Calculated properties

Q: What does PBEsol give for americium monoantimonide (AmSb) (space group R-3m)?
A: The mean density of states in a window of roughly ±0.4 eV centred on E_F is 2.296 states/eV per atom and the maximum spin magnetic moment on a single atom is 6.213 μB.